First-principles data

formula & space group & system & functional & remark & result \\
\hline
intermetallic Al$_{3}$Ir & P6$_{3}$/mmc, hexagonal & single-crystalline, (11$\bar{2}$0) top surface, I ∥ [1$\bar{1}$00], specularity parameter p = 0 at all surfaces & r²SCAN + a Boltzmann size-effect model & not checked against measurements; its bulk resistivity comes from a calculation that missed its lab check; the lattice has imaginary phonons at 295 K in one or more functionals & thin-film resistivity at 295 K and 5 nm thickness 63.8 μΩ-cm; thin-film resistivity at 295 K and 10 nm thickness 46.0 μΩ-cm; thin-film resistivity at 295 K and 20 nm thickness 35.5 μΩ-cm \\
Nb-doped β-Ga$_{2}$O$_{3}$ (C2/m, 2.5% of Ga sites substituted, 9.5×10²⁰ cm⁻³) & - & ordered neutral dopants, site CN = 6 (O neighbors), undoped-host lattice (r2SCAN), site sym. m, w/o SOC & DFT-r2SCAN & not checked against measurements; one dopant per cell can't show mixed charge states; dopant states pin the Fermi level, so the carrier count is an estimate & free-electron-to-donor ratio n/N$_{D}$ 0.55 \\
amorphous InGaZnO4 & - & O atom (bonded to 1 In and 2 Ga; 3.12 Å from the defect) at interstitial H (charge -1; as H on metal; nearest metals In at 1.8 Å, Zn at 2.0 Å, Ga at 2.9 Å, Ga at 3.0 Å and Ga at 3.2 Å) & DFT-r2SCAN & such values missed their lab check; a learned potential made the glass; usually not the lowest form at this charge; includes a lasting rearrangement of the glass & C_Q(¹⁷O) 5.88 MHz; asymmetry parameter η of the electric field gradient tensor 0.65 \\
gas-phase ion-pair formation e⁻ + SiMe(OMe)2 → Si(OMe)2⁺ + CH3⁻ + e⁻ & - & - & PBE0-D3(BJ)//ωB97X-D3(BJ) & not checked against measurements & thermochemical threshold E$_{th}$(0 K) 10.32 eV \\